wolframite-type WMgO$_4$, substitutional Cu impurity at the Mg site (Cu$_\text{Mg}$), Cu doping level: 12.5% by PBEsol+DMFT => largest long-lived d-shell local moment in the paramagnetic state 0.934 μB, maximum equal-time d-shell moment 0.983 μB
BiSn$_4$In$_{10}$ (#87) by r²SCAN => near-Fermi-level density of states (DOS, window half-width ≈ 0.4 eV) 0.399 states/eV per atom
MoW$_4$Ge$_5$Si$_5$ (#8), neutral W on the Si site (W$_\text{Si}$) (site 4 of 5), supercell size: 30 atoms, reference: pure elements by GGA-PBEsol => formation energy E$_f$ 3.38 eV
MgHgTe2 (I-42d), As substituting for Te, 1 in 20 by vdW-DF3-opt1 (remark: doubtful: it includes the strain energy of another functional's geometry) => ΔE$_{sub}$ 1.32 eV
Ti5Ru4Al (P4/mmm), (110) surface, 8.7 Å film by MACE-MPA-0 (machine-learned potential) => E$_{surf}$ 2.10 J/m^2
H3SBr (R3m) by rVV10 => theoretical max. energy gap near E$_F$ 4.186 eV, theoretical ε(lowest unoccupied) − ε(highest occupied) 4.186 eV
Pb$_3$Li$_8$(110) slab (#12), thickness t = 8.1 Å by SevenNet-0 (machine-learned potential) => E$_{surf}$ 0.65 J/m^2
Ga$_2$CuPdCa(100) slab (#119), thickness t = 4.2 Å by PET-MAD-S 1.6 (machine-learned potential) => E$_{surf}$ 1.05 J/m^2
Al$_3$InAsSb$_3$ (#6), substitutional Ga impurity at the Al site (Ga$_\text{Al}$) (next to 1 As and 3 Sb), sublattice concentration 1/12 by evGW0@r2SCAN => theoretical max. energy gap near E$_F$ 0.843 eV, theoretical ε(lowest unoccupied) − ε(highest occupied) 0.843 eV
orthorhombic BeSiN2 (Pna21), Mo substituting for Si, 1 in 8 by GGA-PBEsol => ΔE$_{sub}$ 5.09 eV
RuCo5Al6 (Cmmm) by r²SCAN => volume per atom 11.6 Å³ per atom
CdTlSbCl$_6$ (#149), neutral Cl vacancy (V$_\text{Cl}$), 27 atoms per supercell by DSH => theoretical ε(lowest unoccupied) − ε(highest occupied) 2.951 eV, net spin magnetic moment per cell 1 μB, largest single-site spin moment (m$_{max}$) 0.614 μB
Ta3Os (P4/mmm) by r²SCAN => volume per atom 16.9 Å³ per atom
SiGe$_2$N$_4$(010) slab (#11), thickness t = 6.0 Å by r²SCAN => valence band maximum below the vacuum level 6.40 eV
CuAgCo (#10) by r2SCAN+rVV10 => theoretical band gap E$_g$ 0.00 eV
W$_3$Ti(010) slab (#71), thickness t = 6.6 Å by r2SCAN+SOC => near-Fermi-level density of states (DOS, window half-width ≈ 0.2 eV) 1.074 states/eV per atom